Simulation summary

PbMnPuO5 (P-1) by r²SCAN+U → electrons per atom (filled shells, Pb 6s) 1.8, band centre from the valence band top (filled shells, Pb 6s) -5.80 eV, electrons per atom (filled shells, Pb 6p) 0.9, band centre from the valence band top (filled shells, Pb 6p) -3.36 eV, electrons per atom (filled shells, Mn 3d) 5.1, band centre from the valence band top (filled shells, Mn 3d) -2.60 eV